Simulation summary

crystal, space group, case, theory, energy of formation [eV per atom], measured
HgTaTe₂, R-3m, -, r2SCAN+rVV10, -0.3, -
Ti3SiN, Cmcm, -, r²SCAN, -1.3, -
Ba₂InO₃Cl, P4/nmm, -, r²SCAN, -2.6, -
Zr₃SiO, Cmcm, -, r2SCAN+rVV10, -1.7, -
Zn₂Co₃O₈, C2/m, -, r²SCAN, -1.3, -
Fe₃CoAl₄, I4/mmm, -, r²SCAN, -0.3, -
Ti2GaN, P63/mmc, -, r2SCANh, -1.4, -
ZnBeO₂, Pna2₁, -, r²SCAN, -2.3, -
Nd₃ZnN, Pm-3m, -, r²SCAN, -0.7, -
CrAl7, Fm-3m, -, r²SCAN, -0.1, CrAl7 (C2/m): formation enthalpy = -22.4 kcal/mol (298 K)
KSr₄(BO₃)₃, Ama2, -, r²SCAN, -3.0, -
Ba₁₆Hf₃Ti₁₂SnO₄₈, I4mm, -, HSE, -3.2, -
YSc₇Al₂₄N₃₂, Cmm2, -, r2SCANh, -1.6, -
Sc₂BC₂, I4/mmm, -, optB86b-vdW, -0.7, -
La2ICl5, Pm, -, r2SCAN+rVV10, -2.7, -
La3BiS6, P21/m, -, r²SCAN, -2.0, -
V2Se, P4/nmm, -, r2SCAN+rVV10, -0.5, -
Hf₅Sn₂, R-3m, -, r²SCAN, -0.2, -
ScNbTe₅, P2₁/m, -, r2SCAN+rVV10, -0.7, -
Sr₇Au₃, P6₃mc, -, r²SCAN, -0.5, -
Zr₂NiAl₈, P4/mmm, -, r²SCAN, -0.5, -
In2AlSb3, I-4m2, -, r²SCAN, -0.2, -
Sr₃Ge₂B₆O₁₆, P-1, -, r2SCAN+rVV10, -2.7, -
lithium molybdate (Li₂MoO₄), Fddd, treated as non-magnetic, HSE, -2.2, Li2MoO4 (R-3): formation enthalpy = -363.36 kcal/mol (298 K)
LaSn, Cmcm, no spin, r²SCAN, -0.9, -
Ta₃W₄, I4/mmm, -, r²SCAN, -0.1, -
In₅Se, C2/m, -, r2SCAN+rVV10, -0.2, -
thallium bismuth selenide (TlBiSe₂), R-3m, -, r2SCANh, -0.5, -
RbAuSn₃, I4mm, -, r²SCAN, -0.3, -
Dy3Ni4Si4, Immm, -, r²SCAN, -0.9, -
SrYPd₂, P4/mmm, -, r²SCAN, -0.7, -
CaAlBi, I4/mmm, -, r2SCAN+rVV10, -0.4, -